Computed values

r²SCAN gives Ta2B (ditantalum boride) (I4/mcm, No. 140) a V_zz(Ta) of 3.15 ×10²¹ V/m², an asymmetry parameter η of the Ta EFG tensor of 0.88, a Ta quadrupolar coupling magnitude of 241 MHz, a highest Ta NQR frequency of 47.4 MHz, a V_zz(B) of 1.35 ×10²¹ V/m² and an asymmetry parameter η of the B EFG tensor of 0.00. r²SCAN gives Sc8CoZn3 (P6_3mc, No. 186) a magnetization M of 0.00 Bohr magnetons per atom.